Simulation summary

TaNbCN in Cm, +2.4% strain along [100], no Poisson relaxation
functional: DFT (PBE)
average nearest-neighbor distance ⟨d_NN⟩: 2.239 angstrom
shortest Nb–neighbor distance in the first coordination shell: 2.232 angstrom
d_max from Nb to its first coordination shell: 2.323 angstrom

Sr2ZrTiO6 in P4mm
functional: MACE-MPA-0+D3(BJ) (machine-learned potential)
enthalpy of formation: -3.39 eV/atom

BiTeCl, isolated sheet
functional: r2SCAN meta-GGA
E_vac − E_CBM: 4.13 eV

Ti3Fe3C in Fd-3m
functional: DFT (PBE)
maximum site-projected spin moment: 1.630 μB

LiBiCl4 (lithium bismuth chloride) in C2/m
functional: MACE-MPA-0+D3(BJ) (machine-learned potential)
arithmetic mean of the Voigt and Reuss shear moduli: 7.65 GPa
Hill-averaged Young's modulus: 19.00 GPa
ν (Hill average): 0.242

ordered Hf0.5Ti0.5N in P4/mmm, +1.5% (001) biaxial strain
functional: DFT (PBE)
density of states within about 0.2 eV of the Fermi energy: 0.413 states/eV per atom
average Fermi velocity: 7.314 10⁵ m/s

MgAl2HfO6 (magnesium aluminum hafnium oxide) in R32
functional: DFT (PBEsol)
enthalpy of formation: -3.10 eV/atom

Pb2AlNbO6 (lead aluminum niobium oxide) in Pmm2, -0.75% (001) biaxial strain
functional: DFT-LDA
d_max from Al to its first coordination shell: 2.030 angstrom
strain perpendicular to the (001) plane: 0.684 %

BaSrHfSnO6 in Pmmm, uniaxial strain ε = -1.6% along [010]
functional: r2SCAN+SOC
remark: doubtful
directionally averaged hole effective mass (harmonic mean): 1.199 m₀

Ag-In-Sn compound Ag4In7Sn in P-43m
functional: r2SCAN+D3(BJ)
remark: doubtful: it includes the strain energy of another functional's geometry
enthalpy of formation: -0.02 eV/atom

Mg2ZrTiO6 in Pmm2
functional: DFT (PBEsol)
enthalpy of formation: -2.81 eV/atom

BaSrTi2O6 (barium strontium titanium oxide) in Amm2
functional: DFT (PBEsol)
density: 5.651 g/cc
average nearest-neighbor distance ⟨d_NN⟩: 2.068 angstrom
cell parameter a: 7.848 angstrom
b-axis length: 5.581 angstrom
c-axis length: 5.591 angstrom
mean Ti-site bond distance (CN = 6): 1.973 angstrom

ordered Pd2Ge0.5Si0.5 in Pmmn
functional: DFT (PBE)
enthalpy of formation: -0.44 eV/atom

La2ScAlO6 in I4/m
functional: DFT (PBEsol)
remark: without LO-TO splitting
highest-frequency Γ mode without LO–TO splitting: 737 cm⁻¹

Al3P2As in Pmn21
functional: HSE06@PBE
calculated energy band gap: 1.99 eV

ordered Zr0.5Ti0.5Ge in R-3m, +1.6% strain along [0001], no Poisson relaxation
functional: DFT (PBE)
density of states within about 0.2 eV of the Fermi energy: 0.288 states/eV per atom
strain energy: 1.681 meV per atom
σ (uniaxial, tension positive): 1.922 GPa